According to transition-state theory on r2SCAN+rVV10, the reaction O-H* + HfCp(NMe2)3 → O-Hf(C5H5)(NMe2)2* + HNMe2 (HfCp(NMe2)3 = (cyclopentadienyl)tris(dimethylamido)hafnium) on OH-covered m-HfO2(-111) (terminal hydroxyls: 2.3 nm⁻², bridging hydroxyls: 2.3 nm⁻²) (supercell area 1.31 nm², p_gas = 10 Pa) (remark: not checked against measurements) has an Arrhenius activation energy for product desorption into the gas phase at 250 °C of 0.64 eV, a lg(A/s⁻¹), desorption of the gaseous product, T = 250 °C of 18.5 and a log10 of the first-order rate constant for desorption of the gaseous product in s⁻¹ at 250 °C of 12.3.
At the transition-state theory on optB88-vdW//r2SCAN+rVV10 level, the reaction O-H* + HfCp(NMe2)3 → O-Hf(C5H5)(NMe2)2* + HNMe2 (HfCp(NMe2)3 = (cyclopentadienyl)tris(dimethylamido)hafnium) on OH-terminated wz-CoO(0001), 5.7 bridge-bonded OH per nm², a model for cobalt's native oxide (supercell area 1.40 nm², p_gas = 10 Pa) (remark: not checked against measurements; an upper limit; this method nearly closes the oxide's gap) shows an Arrhenius activation energy for product desorption into the gas phase at 250 °C of 0.50 eV and a log10 of the first-order rate constant for desorption of the gaseous product in s⁻¹ at 250 °C of 11.7.
According to transition-state theory on optB88-vdW//r2SCAN+rVV10, the reaction O-H* + Mn(iPr-amd)2 → O-Mn(iPr-amd)* + HiPr-amd (Mn(iPr-amd)2 = bis(N,N'-diisopropylacetamidinato)manganese) on methylated a-SiO2 (SiOCH model) with 2.8 Si-CH3 and 1.4 OH per nm² (supercell area 1.45 nm², p_gas = 10 Pa) (remark: not checked against measurements; an upper limit; one patch of a glass that a learned potential made; the slab may have a lower form) has an Arrhenius activation energy for product desorption into the gas phase at 250 °C of 1.69 eV and a log10 of the first-order rate constant for desorption of the gaseous product in s⁻¹ at 250 °C of 3.5.
At the transition-state theory on optB88-vdW//r2SCAN+rVV10 level, the reaction Ru(EtCp)* + H2 → RuH* + EtCpH on Si(100)-(2×1), with one H on each dimer atom, carrying the product of Si-H* + Ru(EtCp)(dmpd) → Si-Ru(EtCp)* + Hdmpd (1.18 nm² cell, gas at 10 Pa) (remark: not checked against measurements; other bonds change too; the reference surface relaxed to a lower form) shows an Arrhenius activation energy for product desorption into the gas phase at 250 °C of 2.25 eV and a log10 of the first-order rate constant for desorption of the gaseous product in s⁻¹ at 250 °C of -2.7.
According to transition-state theory on ωB97M-V//r2SCAN+rVV10, the reaction Ru(tmm)(CO)3 → Ru(tmm)(CO)2* + CO (Ru(tmm)(CO)3 = tricarbonyl(trimethylenemethane)ruthenium) at a full inhibitor layer of phenol (bound by phenol → C6H5O* + H*; 1.7 per nm²), less one molecule per cell, on amorphous Si3N4 with surface densities of 4.3 NH2 and 4.3 NH per nm² (supercell area 1.16 nm², p_gas = 10 Pa) (remark: not checked against measurements; its edge-sharing tetrahedra may be unusually reactive; one patch of a glass that a learned potential made; the slab has a lower form; with estimated vibrations) has an Arrhenius activation energy for product desorption into the gas phase at 250 °C of 0.16 eV and a log10 of the first-order rate constant for desorption of the gaseous product in s⁻¹ at 250 °C of 12.7.
According to transition-state theory on ωB97M-V//r2SCAN+rVV10, the reaction Ru(chd)(CO)2* + H2 → Ru(chd)(CO)2(H2) (which leaves the surface) on Ru(chd)(CO)2*-decorated amorphous Al2O3 (7.2 OH per nm²), made by Ru(chd)(CO)3 → Ru(chd)(CO)2* + CO (supercell area 1.11 nm², p_gas = 10 Pa) (remark: not checked against measurements; one patch of a glass that a learned potential made; the slab has a lower form) has an Arrhenius activation energy for product desorption into the gas phase at 250 °C of 0.73 eV and a log10 of the first-order rate constant for desorption of the gaseous product in s⁻¹ at 250 °C of 10.4.
At the transition-state theory on optB88-vdW//r2SCAN+rVV10 level, the reaction C8H18O3P* + H2 → OctPO3H2 + H* at a full inhibitor layer of octylphosphonic acid (bound by OctPO3H2 → PC8H18O3* + ½ H2; 5.0 per nm²) on bare TiN(100) slab (supercell area 1.78 nm², p_gas = 10 Pa) (remark: r2SCAN+rVV10 missed its lab check on layers' densities and losses) shows an Arrhenius activation energy for product desorption into the gas phase at 250 °C of 3.49 eV and a log10 of the first-order rate constant for desorption of the gaseous product in s⁻¹ at 250 °C of -10.0.
At the transition-state theory on r2SCAN+rVV10 level, the reaction Ru(tmm)(CO)3 → Ru(tmm)(CO)2* + CO (Ru(tmm)(CO)3 = tricarbonyl(trimethylenemethane)ruthenium) at a full inhibitor layer of aniline (bound by aniline + OH* → C6H6N* + H2O; 2.7 per nm²) on amorphous MoO3 with an OH density of 4.1 nm⁻², as a model of native Mo oxide (supercell area 1.46 nm², p_gas = 10 Pa) (remark: not checked against measurements; a structure isn't fully relaxed; one patch of a glass that a learned potential made; with estimated vibrations) shows an Arrhenius activation energy for product desorption into the gas phase at 250 °C of 0.16 eV, a lg(A/s⁻¹), desorption of the gaseous product, T = 250 °C of 14.2 and a log10 of the first-order rate constant for desorption of the gaseous product in s⁻¹ at 250 °C of 12.6.
According to transition-state theory on rev-vdW-DF2//r2SCAN+rVV10, the reaction [C5HF6O2]* + Ru(tmm)(CO)3 → [C5HF6O2]Ru(tmm)(CO)2* + CO (Ru(tmm)(CO)3 = tricarbonyl(trimethylenemethane)ruthenium) at a full inhibitor layer of hexafluoroacetylacetone (enol) (bound by Hhfac → C5HO2F6* + ½ H2; 2.7 per nm²) on clean Cu(111) (supercell area 1.48 nm², p_gas = 10 Pa) (remark: not checked against measurements; the separated products may be too high; with estimated vibrations) has an Arrhenius activation energy for product desorption into the gas phase at 250 °C of 0.17 eV and a log10 of the first-order rate constant for desorption of the gaseous product in s⁻¹ at 250 °C of 12.9.